Task: estimate the RPBE on r2SCAN geometries result for dissolved Fe in Ru2Al3 in I4/mmm (rich limits set by the pure elements or spontaneous vacancies, ignoring other compounds) (remark: the same calculation in r2SCAN missed its lab check; this route is in doubt).
Answer: activation energy for Ru-vacancy-mediated diffusion at equilibrium under Ru-rich conditions, referenced to the most stable site 6.01 eV, equilibrium activation energy for diffusion by the Al vacancy mechanism, relative to its most stable site (Ru-rich limit) 2.43 eV, equilibrium activation energy for diffusion by the Ru vacancy mechanism, relative to its most stable site (Al-rich limit) 3.42 eV and activation energy for Al-vacancy-mediated diffusion at equilibrium under Al-rich conditions, referenced to the most stable site 5.44 eV

Task: estimate the optB86b-vdW on r2SCAN geometries result for solute K atoms in cubic RuTi in Pm-3m, No. 221 (Δμi ≤ 0 and vacancy E_f ≥ 0 as the only bounds on the rich limits, no limits from other compounds) (remark: the same calculation in r2SCAN missed its lab check).
Answer: activation energy for Ru-vacancy-mediated diffusion at equilibrium under Ru-rich conditions, referenced to the most stable site 8.52 eV and equilibrium activation energy for diffusion by the Ru vacancy mechanism, relative to its most stable site (Ti-rich limit) 4.57 eV

Q: What does DFT-r2SCAN give for solute W atoms in cubic RuSi in Pm-3m, No. 221 (Δμi ≤ 0 and vacancy E_f ≥ 0 as the only bounds on the rich limits, no limits from other compounds) (remark: this method missed its lab check; may not be converged with the cell's size; this route is in doubt)?
A: The activation energy for Ru-vacancy-mediated diffusion at equilibrium under Ru-rich conditions, referenced to the most stable site is 4.86 eV, the equilibrium activation energy for diffusion by the Si vacancy mechanism, relative to its most stable site (Ru-rich limit) is 5.48 eV, the equilibrium activation energy for diffusion by the Ru vacancy mechanism, relative to its most stable site (Si-rich limit) is 4.59 eV and the activation energy for Si-vacancy-mediated diffusion at equilibrium under Si-rich conditions, referenced to the most stable site is 6.29 eV.

Task: estimate the DFT-r2SCAN result for dissolved K in RuAl in Pm-3m (rich limits set by the pure elements or spontaneous vacancies, ignoring other compounds) (remark: this method missed its lab check; may not be converged with the cell's size; this route is in doubt).
Answer: activation energy for Ru-vacancy-mediated diffusion at equilibrium under Ru-rich conditions, referenced to the most stable site 3.55 eV and equilibrium activation energy for diffusion by the Ru vacancy mechanism, relative to its most stable site (Al-rich limit) 2.13 eV